Simulation summary

tetragonal CaSnTi₂O₆ (P4/mmm, no. 123) was studied in MACE-MPA-0 (machine-learned potential), where its cell volume per atom equals 12.0 Å³ per atom.
trigonal WSnTe₄ (P3m1, no. 156) was studied in LDA, where its computed E_gap equals 0.00 eV.